Computed values

Task: estimate the DFT-r2SCAN result for the (100) surface of Y5PtSe4 (I4/mmm) (6.0 Å film).
Answer: E_vac − EF 2.98 eV

Q: What does DFT-HSE06 give for the CuYbAs₂(100) surface (No. 129) (film 7.8 angstroms in thickness)?
A: The E_vac − EF is 4.58 eV.

Q: What does DFT-HSE06 give for the (110) surface of MgZr2Pt (P4mm) (9.4 Å film)?
A: The E_vac − EF is 3.83 eV.

Q: What does DFT-PBEsol give for the MoSc₃N₄(010) surface (No. 13) (film 12.4 angstroms in thickness)?
A: The E_vac − EF is 2.24 eV.